First-principles data

formula & space group & system & method & heat of formation [eV per atom] & measured \\
\hline
indium telluride In2Te & P-3m1 & - & r2SCAN+rVV10 & -0.21 & In2Te (orthorhombic, Pnnm): formation enthalpy = -79.9 kJ/mol (298 K) \\
antiperovskite SnMn3N & Pm-3m & - & r2SCAN & -0.33 & - \\
Ga8Mg4BO16 & P1 & non-spin-polarized & r2SCAN & -2.16 & - \\
SrGeO4H2 & I-42d & - & HSE06 & -1.88 & - \\
copper aluminum selenide Cu2AlSe3 & Cc & - & r2SCAN & -0.57 & - \\
NiAs-type FeSb & - & - & r2SCAN & 0.10 & formation enthalpy = -10 kJ/mol, or -0.052 eV/atom \\
terbium nickel phosphide TbNi2P2 & I4/mmm & - & r2SCAN & -1.11 & - \\
HgCuAgSiSe4 & I-4 & - & HSE06 & -0.39 & - \\